DFT results

AuGa2/InP(110) | r2SCAN | interface energy 0.644 J/m²
Im-3m Mo(110) on Ibam SiS2(010) | r2SCAN+rVV10 (remark: this method failed a lab check: work of separation) | work of separation per unit area 1.70 J/m²
Hf3TaO (Pm-3m) | r2SCAN | cell volume per atom 17.5 A^3/atom
orthorhombic PdSe2(001) covered by tetragonal PbClF(001) | r2SCAN+rVV10 | work of separation per unit area 0.392 J/m² | shortest interatomic distance across the interface 3.33 Å | interfacial dipole 0.211 eV